r2SCAN+rVV10 run on Ge(111), with one H on each top Ge atom, etch step (*Ge)SiH2F + H2O(g) → *GeH + SiH2F(OH)(g) (H2O breaking the last Si-Ge back bond), 1.25 nm² cell (remark: not checked against measurements) finished: adsorption energy before reaction (negative if bound) = -0.32 eV, reaction energy (from the separated reactants to the separated products) = -0.75 eV, reaction energy (from the separated reactants to the adsorbed products, before desorption) = -0.95 eV, desorption energy of the gaseous product = 0.20 eV